When tetraisopropoxohafnium adsorbed on a full inhibitor layer of acetylacetone (enol) (bound by Hacac + NH2* → C5H7O2* + NH3; 3.4 per nm²), less one molecule per cell, on amorphous Si₃N₄ with surface densities of 4.3 NH₂ and 4.3 NH per nm² (cell footprint 1.16 nm²) is calculated with transition-state theory on r2SCAN+rVV10 (remark: not checked against measurements; crowded by its periodic images; one patch of a glass that a learned potential made; the slab has a lower form; with estimated vibrations), the Arrhenius activation energy of molecular desorption (250 °C) is 1.33 eV, the log10 of the prefactor of molecular desorption in s⁻¹ (250 °C) is 23.2, the log10 of the rate constant of molecular desorption in s⁻¹ (150 °C) is 7.3, the log10 of the rate constant of molecular desorption in s⁻¹ (250 °C) is 10.3 and the log10 of the rate constant of molecular desorption in s⁻¹ (350 °C) is 12.4.